We ran GGA-PBEsol on the band of the rock of CH3 bonded to C (mixed with the C-C stretch of CH3 bonded to C; the 3rd highest in wavenumber of 5 such; 4 modes per cell) at the reacting site after the step O-SiMe3* + [AlMe2(OiPr)]2 → O-Al2Me3(OiPr)2* + SiMe4 (earlier: SiMe3(NMe2) binds at O-H and loses NMe2 as HNMe2) on α-cristobalite SiO2(101) with 4.9 single silanols per nm² (1.6 nm² cell) (remark: not checked against measurements; the product may have lower forms) and found that its infrared intensity per cell for polarization perpendicular to the surface is 23 km/mol.